DFT results

the gas-phase dissociative electron attachment e⁻ + FeBr → Fe + Br⁻
functional: B2GP-PLYP-D3(BJ)//ωB97X-D3(BJ)
remark: not checked against measurements; a ground state's spin is unsure
thermodynamic threshold energy at 0 K: -0.43 eV

gas-phase electron-impact dissociative ionization e + GeF(OH)$_{3}$ → Ge(OH)$_{3}$⁺ + F + 2e
functional: PBE0-D3(BJ)//ωB97X-D3(BJ)
remark: not checked against measurements
thermodynamic threshold energy at 0 K: 13.00 eV